Calculated properties

## Bi2 O3 (No. 14)
r2SCAN meta-GGA results
valence-band hole effective mass at an angle of 12° to the reciprocal axis a*: 1.6 m_e
hole effective mass at 12° from the c axis: 2.8 m_e
hole effective mass along the b axis: 2.9 m_e

## Ag5 Al7 (No. 38)
r2SCAN meta-GGA results
per-atom electron population of the occupied Ag(4d) states: 9.7
normalized first moment of the occupied Ag 4d projected density of states about EF: -5.87 eV
per-atom electron population of the occupied Al(3p) states: 2.3
normalized first moment of the occupied Al 3p projected density of states about EF: -4.30 eV

## La2P4O13 (C2221)
r2SCAN meta-GGA results
ΔEf: -2.89 eV/atom

## Au6 Ga1 Ge1 (No. 2)
r2SCAN meta-GGA results
colour parameter L*: 89
colour parameter a*: -1
b* value: 4
chroma C*: 4

## Pt8 W1 Zn2 (No. 12)
r2SCAN meta-GGA results
density of states at the Fermi level: 0.64 per eV per atom

## Dy4MgRh (F-43m)
r2SCAN meta-GGA results
dNN(Dy–Rh): 2.80 Å
NN Mg–Mg separation: 3.06 Å
dNN(Dy–Mg): 3.31 Å

## Ca1 O6 Sn1 W1 (No. 163)
r2SCAN meta-GGA results
average atomic basin volume of calcium from Bader analysis: 12.6 Å³
average atomic basin volume of tin from Bader analysis: 9.9 Å³
average atomic basin volume of tungsten from Bader analysis: 8.6 Å³
average atomic basin volume of oxygen from Bader analysis: 14.8 Å³

## Ag2 Pd1 Zn5 (No. 139)
r2SCAN meta-GGA results
volume-normalized absorption cross section of a small nanosphere in water (400–700 nm): 21 μm²/μm³
volume-normalized absorption cross section of a small nanosphere in water (700–1350 nm): 2.0 μm²/μm³

## Cu5 Rh5 Sr2 (No. 47)
r2SCAN meta-GGA results
density of states at the Fermi level: 0.59 per eV per atom

## Ba1 F4 Mn1 (No. 36)
GW (G0W0 from r2SCAN) results
calculated minimum direct band gap: 6.44 eV
calculated band gap including spin-orbit coupling: 6.42 eV
quasiparticle weight at the valence band maximum: 0.77
quasi-particle pole strength at the conduction band bottom: 0.87

## Ag1 Br3 Cl1 Cs2 (No. 38)
r2SCAN+rVV10 results
V/N: 40.3 Å³/atom

## Nb1 Ni1 Ru2 (No. 123)
r2SCAN meta-GGA results
interband imaginary permittivity ε″ at 3 eV: 26
interband imaginary permittivity ε″ at 5 eV: 10